First-principles data

crystal, space group, system, method, remark, result, measured
Ta2WMo, Fm-3m, "neutral W vacancy, 32-atom cell", optB86b-vdW, -, "near-Fermi-level density of states (DOS, window half-width ≈ 0.4 eV) 0.790 states/eV per atom", -
Ti3Al, I4/mmm, "neutral vacant Al site, 36-atom supercell, Ti-rich conditions", r2SCAN, -, formation enthalpy 2.49 eV, -
ZrRuPdGa, I-4m2, "neutral vacant Ru site, pure-element reservoirs, 32-atom supercell", r2SCAN, -, formation enthalpy 1.12 eV, -
In6P5As, Pm, "substitutional Te impurity at the P site (site 2 of 5), 1 out of 10", LDA, doubtful: it includes the strain energy of another functional's geometry, energy of substitution 0.68 eV, -
YSc2AlO6, R3, "neutral vacant Al site, 40-atom supercell", r2SCAN, -, total magnetic moment per cell 3 Bohr magnetons; max. atomic spin moment m_s 0.596 Bohr magnetons, -
antifluorite Be2C, -, -, r2SCAN+D3(BJ), -, average electron effective mass 0.29 m0, -
Al5As3Sb2, Cm, "substitutional Si impurity at the As site (site 1 of 2), 1 out of 15", LDA, doubtful: it includes the strain energy of another functional's geometry, energy of substitution 1.74 eV, -
MgCdZn2O4, Cmmm, "neutral Mg on the Cd site, 32-atom supercell", HSE06, -, computed width of the largest electronic gap close to E_F 2.673 eV; computed E_gap (HOMO-LUMO) 2.673 eV, -
BaAg2Zn2, I4/mmm, -, TM, -, "near-Fermi-level density of states (DOS, window half-width ≈ 0.2 eV) 0.476 states/eV per atom", -
YAgOSe, R-3m, -, PBEsol, -, elastic-constant Debye temperature T_D 316.0 K, -
Fe3Co3Ni, R3m, "(11-20) slab, slab thickness = 6.2 Å", PBEsol, -, surface energy γ 2.73 J m⁻², -
BaPdIn, P213, "(001) surface, 10.7 Å film", r2SCAN+SOC, -, surface energy γ 0.68 J m⁻², -
TiHfCN, P4/mmm, "(110) surface, 6.6 Å film", PBEsol, -, surface energy γ 1.76 J m⁻², -
Cr4AgZnTe4Se4, Imm2, -, HSE06, -, net magnetization 0.81 μB/atom, -
CaMgIn, Pnma, "(001) slab, slab thickness = 8.7 Å", PBEsol, -, "near-Fermi-level density of states (DOS, window half-width ≈ 0.2 eV) 0.879 states/eV per atom", -
AuBi2Sb, R-3m, -, PBEsol, -, V/N 27.7 Å3/atom, -
RhSn4, I4_1/acd, "(001) slab, slab thickness = 5.8 Å", HSE06, doubtful: it includes the strain energy of another functional's geometry, surface energy γ 0.55 J m⁻², -
Pb2HgS3, C2/m, "(100) slab, slab thickness = 12.0 Å", HSE06, -, surface energy γ 0.21 J m⁻², -
ScPtZn, P-62m, -, BEEF-vdW, -, E_form -0.87 eV per atom, -
beta-GaS, P6_3/mmc, "substitutional Ta impurity at the Ga site, 1 out of 16", rVV10, doubtful, total magnetic moment per cell 0.125 Bohr magnetons; max. atomic spin moment m_s 0.056 Bohr magnetons, -
stannite-type Cu2HgGeS4, -, -, revPBE0, -, computed width of the largest electronic gap close to E_F 1.789 eV; computed E_gap (HOMO-LUMO) 1.789 eV, "Cu2HgGeS4 (high-temperature orthorhombic, Pmn21): band gap = 1.6 eV"
Mg6Y3ScCo4, Cm, -, HSE06, -, computed band-gap energy 0.00 eV, -
In3Ga3N3PAs2, P1, -, r2SCAN, -, V/N 18.6 Å3/atom, -
Mg2CdHg4Te7, R3m, "neutral vacant Mg site (site 2 of 2), pure-element reservoirs, 42-atom supercell", PET-OMAD-S (machine-learned potential), -, formation enthalpy 3.05 eV, -